[r2SCAN on HSE06 geometries] α-Al2O3 (R-3c), C on O's site next to Ga on Al's site, charge 0, spin 1, about C1 symmetry, nucleus: Al with 5 O at 1.83 to 2.06 Å and 1 C at 2.08 Å, 2.08 Å from the atom with the most spin (remark: the isotropic part lacks core polarization): isotropic hyperfine parameter a for ²⁷Al = 31.5 MHz, ²⁷Al dipolar hyperfine coupling b (A∥ = a_iso + 2b) = 5.74 MHz
[G0W0@ωB97X-D3(BJ)//ωB97X-D3(BJ)] gaseous SiHBrI2, name: bromodiiodosilane: binding energy of occupied level 7 counted down from the HOMO, degenerate levels counted once = 13.8 eV, binding energy of occupied level 8 counted down from the HOMO, degenerate levels counted once = 17.3 eV
[optB88-vdW//rev-vdW-DF2] adsorbate cyclo[CH2CH2CH2CH2CHCH] on a Ti5Si3(0001) slab with Si and Ti both in the terminating layer (remark: the same calculation in rev-vdW-DF2 missed its lab check on binding energies; the program warned about an electronic state): Gibbs free energy change on adsorption (harmonic) at 200 °C and 10 Pa = -0.42 eV, Gibbs free energy change on adsorption (harmonic) at 300 °C and 10 Pa = -0.13 eV, Gibbs free energy change on adsorption (harmonic) at 400 °C and 10 Pa = 0.15 eV
[hybrid DFT (HSE06)] tetragonal SrTiO3 (I4/mcm), Mo on Ti's site, charge +1, spin 1/2, about C1 symmetry, nucleus: O with 1 Ti at 1.91 Å, 1 Mo at 2.02 Å and 2 Sr at 2.71 to 2.74 Å, 2.02 Å from the atom with the most spin (remark: some of the distortion may be the host's own): a_iso(¹⁷O) = 1.82 MHz, A_dip(¹⁷O) (A∥ = A_iso + 2A_dip) = -4.56 MHz, quadrupolar coupling constant χ of oxygen-17 = -1.81 MHz, electric field gradient asymmetry parameter = 0.21, Voronoi spin population of the atom = 0.038 electrons, p-orbital spin population in the atom's PAW sphere = 0.013 electrons
[DFT (PBEsol)] ZrO2 in the centrosymmetric, antipolar orthorhombic Pbca structure, epitaxially strained to the (011) plane of the polar phase at -3% biaxial strain, in its own lowest-energy orientation (remark: not checked against measurements): energy above the polar Pca2_1 film = -14.4 meV per formula unit
[ωB97M-V/SMD//B3LYP-D4 with no outer waters] [AsO(C2H3O2)2(OH)2]− in water, trigonal bipyramidal, singlet, ligand bound by 2 carboxyl O; ligand, in any protonation state: acetate: As–O(carboxy) WBI = 0.42, WBI for the terminal As–oxo bond = 1.14, WBI_min(As–OH) = 0.78, max. WBI(As–OH) = 0.79
[RPBE//rev-vdW-DF2] SiH2I adsorbed on the Cp-precovered, Co/Si-terminated CoSi(100) surface (1.9 Cp/nm²), 1.56 nm² of surface per periodic cell (remark: the same calculation in rev-vdW-DF2 missed its lab check on clean surfaces; the clean surface's cell may differ in width): adsorption energy penalty vs. the clean surface (positive = weaker binding) = 0.27 eV
[HSE06 ΔSCF on r2SCAN+rVV10 geometries] hydroxylated (-111) face of monoclinic-phase HfO2 bearing 2.3 terminal and 2.3 bridging OH groups per square nanometer, C atom (bonded to 3 H and Si; one of 6 alike) of intact adsorbed SiMe3(NHSiMe3), adsorbed at a surface density of 0.76 × 10¹⁴ per cm² (remark: not checked against measurements): core-level C 1s binding-energy shift (relative to C bonded to 3 H and Si in gaseous SiMe3(NHSiMe3)) = -0.28 eV
[hybrid DFT (HSE06)] diamond-cubic Ge (Fd-3m), In on Ge's site next to a vacancy of Ge, at the measured lattice, charge -2, spin 1/2, about C2h symmetry, nucleus: Ge with 4 Ge at 2.45 to 2.48 Å, 4.16 Å from the atom with the most spin, mean of 4 alike (remark: probably depends on the cell's size; sensitive to the k-mesh; the isotropic part lacks core polarization): ⁷³Ge A-tensor principal component with the smallest absolute value = -1.36 MHz, germanium-73 hyperfine tensor eigenvalue with the middle absolute value = -1.41 MHz, largest-magnitude principal value of the ⁷³Ge hyperfine tensor = -3.61 MHz
[ωB97X-D3(BJ)] transition state of the gas-phase ligand exchange MoH2(EtCp)2 + SiH2Cl2 → MoH(EtCp)2Cl + SiH3Cl, singlet reaction channel: absolute frequency of the imaginary mode = 234 1/cm, net Hirshfeld charge on the first reactant moiety = 0.53 e
[DFT (r2SCAN)] zinc-blende AlAs, point defect Ni_Al, charge state 0, 3 unpaired spins: Ni-As bond length (4 nearest As atoms) = 2.37 Å, Ni–As stretching force constant for the 4 nearest As neighbors = 4.8 eV/Å²
[r2SCAN+rVV10] one Sc atom on a free-standing octahedral (1T) PtSe2 monolayer missing one Se atom from the upper face and a nearest Se atom from the lower face, adsorbed state, relaxed: Bader effective charge of Sc, positive for electron loss = 1.62 e, Hirshfeld moment on Sc = 0.14 μB, net spin magnetization = 1 μB, shortest Sc-Pt distance = 2.48 Å
[RPBE on r2SCAN geometries] IrSi (Pnma, #62), point defect Co_Si, chemical-potential range limited by precipitation of the pure elements or by vacancies forming spontaneously, without other compounds as competing phases (remark: not checked against measurements): solution energy of Co under Ir-rich conditions, relative to bulk Co = 1.46 eV, solution energy of Co under Si-rich conditions, relative to bulk Co = 2.78 eV
[DFT (r2SCAN)] amorphous In-Ga-Zn-O (In:Ga:Zn = 2:3:1), O atom (neighbours Ga at 1.87 Å (which has 4 O), Ga at 1.90 Å (5 O), In at 2.16 Å (3 O); 2.65 Å from the defect) at an O vacancy with one H 2.3 Å away (charge 0; as H on metal; the missing O was bonded to 2 In and 1 Ga; the metals nearest to the vacant site are Ga at 1.7 Å, In at 1.8 Å, In at 2.5 Å, Ga at 2.9 Å and Zn at 3.1 Å) (remark: a learned potential made the glass; this form is never the stable one in HSE06): atomic s spin population ρs in the PAW sphere = 0.007 electrons, p-orbital spin population in the atom's PAW sphere = 0.034 electrons
[CCSD(T)//ωB97X-D3(BJ)] gas-phase dissociative electron attachment e⁻ + PhPO3H2 → C6H6O3P (SMILES [O]P(=O)(O)c1ccccc1) + H⁻, parent molecule: phenylphosphonic acid (remark: not checked against measurements): thermodynamic energy threshold E_thr at 0 K = 4.19 eV
[rev-vdW-DF2] bare β-Mo2N(001), ordered monolayer of the carboxylic acid C5H10O2 (R-COOH → RCOO* + ½ H2, R = butyl) (remark: this kind of calculation missed its lab check; r2SCAN+rVV10's magnetism here may be an artefact): coverage Γ with the lowest energy per adsorbed molecule (3.69 or 5.54) = 3.69 molecules/nm²
[DFT (r2SCAN)] O diffusion along the coincidence interface of Ir(111) with Ti-terminated TiN(111), matched at 16:13 surface cells, rotated by 13.9°, TiN strained by 0.8% and 0.8% (remark: this method missed its lab check; an idealized interface): energy difference between interstitial O and the most stable state of O there = 0.00 eV
[a mean-field microkinetic model on RPBE//rev-vdW-DF2 (worse than guessing on published processes)] three-step thermal ALD of Ru on Ru(10-11) (Ru(EtCp)2 → O2 → H2), doses: 10 Pa for 2 s then 100 Pa for 10 s then 100 Pa for 10 s, with 5 s purges (remark: this model missed its lab check; the model has no sink for the precursor's carbon, so any that stays limits growth; saturation is unsure, as dense layers rebuild the surface; etching; that may be false, as this functional puts deposition too far uphill): net Ru GPC at 300 °C = -0.22 atoms/nm²
[optB88-vdW//rev-vdW-DF2] bond scission of adsorbed SiHF that gives SiF* and H* on iridium (100) (remark: the same calculation in rev-vdW-DF2 missed its lab check; the saddle is mainly another motion than the bond's breaking): Ea from the adsorbed reactant = 0.05 eV
[r2SCAN + T-matrix and Boltzmann transport] GaSb-I, Sb vacancy, q = +1, without phonon-carrier scattering (remark: this method missed its lab check on dopants that give free carriers; the defect's scattering is probably a little low; a lower structure may have been missed; this charge state may not be the stable one): lattice thermal conductivity (LTC) with 1 × 10^17 defects/cm^3 at room temperature = 35.9 W m⁻¹ K⁻¹, phonon heat conductivity for 1 × 10¹⁸ defects per cubic centimetre at room temperature = 33.4 W m⁻¹ K⁻¹, κL at room temperature with 1 × 10¹⁹ defects/cm³ = 23.0 W m⁻¹ K⁻¹, lattice contribution to the thermal conductivity at room temperature with 1 × 10²⁰ defects per cm³ = 9.65 W m⁻¹ K⁻¹, κL at room temperature with 1 × 10²¹ defects/cm³ = 3.01 W m⁻¹ K⁻¹
[rev-vdW-DF2] O in a subsurface interstitial site below the mixed Si–Ti terminated (131) face of C54-phase TiSi2, axes a < b < c, the most weakly bound atom of an adsorbed layer of 5.4 O atoms/nm² (4 per cell), with the others left on the surface, most stable site 2.15 to 4.3 Å deep: O z-coordinate relative to the top atoms of the clean slab (positive towards vacuum) = -2.87 Å, O–Si NN distance = 1.75 Å, O–Ti NN distance = 1.99 Å, distance between O and its nearest O neighbour in the adsorbed layer = 4.00 Å, AIM atomic charge q_O = -1.65 e
[LAK with a full core hole on r2SCAN geometries] amorphous In-Ga-Zn-O (In:Ga:Zn = 3:2:1), O atom (neighbours Zn at 1.90 Å (which has 4 O), In at 2.08 Å (5 O), In at 2.10 Å (6 O)), quenched structure 6, no defects, broadening of 1 eV, energy axis shifted so the ZnO peak matches experiment (remark: such values missed their lab check; a learned potential made the glass): O K-edge onset energy (σ = 0.25 Mb) = 530.94 eV, O K-edge XAS centroid (528–548 eV) = 538.45 eV, energy of the 1st of 2 peaks in the oxygen K-edge X-ray absorption spectrum = 532.4 eV, hν at the 2nd of 2 O K-edge absorption maxima = 539.8 eV
[HSE06 (relaxed in HSE06)] H-occupied O vacancy in amorphous Sn-Zn oxide with Sn:Zn = 1:1, averaged over sites, EF = CBM, ½O2 and ½H2 references (remark: a learned potential made the glass; not checked against measurements): E_f (q = +1) = 3.01 eV
[rev-vdW-DF2] bare Ag(111), ordered monolayer of the thiol C6HF5S (R-SH → RS* + ½ H2, R = pentafluorophenyl), 3.47 molecules per nm², 2 per cell (remark: not checked against measurements): φ (uncoated substrate) = 4.78 eV
[DFT (r2SCAN)] indium zinc oxide (amorphous, 1 In per 2 Zn), O atom (bonded to 1 In and 3 Zn; to 2 In and 2 Zn without the defect; 2.67 Å from the defect) at an O vacancy holding two H (charge 0; as two H on metals; the missing O was bonded to 2 In and 1 Zn; nearest metals Zn at 1.8 Å, In at 1.9 Å, In at 2.4 Å, In at 3.1 Å and Zn at 3.6 Å) (remark: such values missed their lab check; a learned potential made the glass): ¹⁷O QCC (C_Q) = -2.73 MHz, quadrupolar asymmetry parameter ηQ = 0.83
[harmonic transition-state theory on rev-vdW-DF2] the reaction AlH3(N(CH3)3)* → AlH3* + N(CH3)3* on Al/Co-terminated CoAl(110) precovered with 3.3 CH2CHCH2 per nm², 0.91 nm² cell (remark: this method missed its lab check on clean surfaces' barriers; only an estimate, as no saddle converged; may be too fast, as any rise to the separated fragments isn't counted): log10(kf/s⁻¹) at 200 °C = 9.3, log10(kf/s⁻¹) at 300 °C = 10.0, log10(kf/s⁻¹) at 400 °C = 10.6, base-10 logarithm of the reaction probability per incident gas molecule at 300 °C, if not blocked by the layer = 0.0
[rev-vdW-DF2] reaction Hf(N(CH3)2)3Cp(NH)* → Hf(HN(CH3)2)(N(CH3)2)2CpN* on Hf/N-terminated HfN(100): N–H distance in the transition state, breaking bond = 1.34 Å, N–H distance in the transition state, forming bond = 1.31 Å, magnitude of the imaginary frequency at the transition state in the rigid-slab approximation = 1344 1/cm, Q_ads^TS (Bader, net) = -1.40 e, ZPE correction to the forward barrier = -0.15 eV
[rev-vdW-DF2//r2SCAN+rVV10] α-cristobalite SiO2(101) with a single-silanol density of 4.9 nm⁻², reaction O-SiH2(NHtBu)* + N2O → O-SiH(NHtBu)(OH)* + N2 (oxidant's insertion; following O-H* + SiH2(NHtBu)2 → O-SiH2(NHtBu)* + tBuNH2; the grafted Si is bonded to one O of the surface), calculated in a cell of 1.63 square nanometers (remark: not checked against measurements): reactant adsorption energy (negative if bound) = -0.24 eV, ΔE from infinitely separated reactants to infinitely separated products = -3.92 eV, energy of the adsorbed products relative to the separated reactants, prior to desorption = -4.05 eV, gaseous product desorption energy = 0.14 eV
[optB88-vdW on rev-vdW-DF2 geometries] clean Pt(111), ordered monolayer of the thiol C11H24OS (R-SH → RS* + ½ H2, R = 11-hydroxyundecyl), coverage 5 molecules nm⁻², 1 per surface cell (remark: not checked against measurements; noisy by about 0.05 eV): φ (uncoated substrate) = 5.99 eV
[r2SCAN on HSE06 geometries] monoclinic Ga2O3, (In_Ga–Mg_Ga) defect complex, charge +1, spin 1, on the Ga site with 6 O at a mean 2.00 Å and the Ga site with 6 O at a mean 2.00 Å, about C1 symmetry, nucleus: Ga with 6 O at 1.92 to 2.12 Å, 2.12 Å from the atom with the most spin (remark: the isotropic part lacks core polarization; in a test radical the isotropic part was over 25% off the all-electron value): gallium-69 contact hyperfine constant = -20.0 MHz, axial hyperfine coupling constant b of ⁶⁹Ga (with A∥ = a + 2b) = 0.26 MHz
[ωB97M-V/SMD//B3LYP-D4] aqueous-phase reaction of HF2⁻ with SiH(SiH3)2-SiH3 (Si cluster model) that breaks the Si-Si bond, no additional explicit H2O molecules, 1 mol/L etchant, direct route without an adduct (remark: this method missed its lab check; B3LYP-D4 and ωB97M-V disagree, so the saddle may be misplaced; a lower path may exist; with so few waters the barrier may be far off): electronic part (gas phase) of the Gibbs activation barrier at 25 °C = -76.2 kJ mol⁻¹, implicit solvation contribution to the free energy barrier at 25 °C = 119.3 kJ mol⁻¹, ZPE part of the Gibbs barrier (25 °C) = 3.3 kJ mol⁻¹, thermal enthalpy contribution to the Gibbs free energy of activation at 25 °C = 2.5 kJ mol⁻¹, entropy term (-TΔS) of the free energy barrier at 25 °C = 34.6 kJ mol⁻¹
[PBE0-D3(BJ)//ωB97X-D3(BJ)] gaseous SeCl(OSiMe3), name: chloro(trimethylsiloxo)selenium (remark: not checked against measurements): vertical IE = 8.50 eV, adiabatic ionization energy (AIE) = 8.03 eV, VEA = 0.19 eV, adiabatic electron affinity (AEA) = 1.84 eV, negative-ion vertical detachment energy = 3.38 eV